{"compound": "In2AsN", "space_group": "P3", "method": "r2SCAN+rVV10", "calculated bandgap energy [eV]": 0.00}
{"compound": "ordered V3Sb0.5P0.5", "space_group": "P4222", "method": "DFT (r2SCAN)", "remark": "the magnetic order is undecided", "maximum on-site magnetic moment [μB]": 0.56, "saturation magnetic polarisation J_s [T]": 0.04, "magnitude of the spin polarisation of the Fermi-level density of states [%]": 5, "energy of the lowest non-ferromagnetic order relative to the ferromagnetic state [meV per magnetic atom]": 2}